titanium zirconium oxide TiZrO4 in R-3m, at a pressure of 9 GPa
functional: LAK
orientationally averaged effective hole mass (harmonic average): 0.655 m_e

Cd5ZnS5Se in P31m
functional: PET-OMat-S (machine-learned potential)
ΔE_f: -0.66 eV atom⁻¹